{"formula": "[Ge(HPO4)(H2PO4)(OH)3(H2O)]2− in water", "case": "octahedral, singlet, ligand bound by 2 phosphoryl O, protonated at phosphoryl O ×3; ligand, in any protonation state: phosphate", "xc": "B3LYP-D4/C-PCM with no outer waters", "shortest Ge–O bond length to the ligand's phosphoryl O atoms [angstrom]": 1.918, "longest Ge–O(phosphoryl) distance [angstrom]": 1.937, "shortest germanium–hydroxide bond length [angstrom]": 1.847, "greatest germanium–oxygen distance to coordinated OH⁻ [angstrom]": 1.882, "Ge–OH₂ distance [angstrom]": 2.090}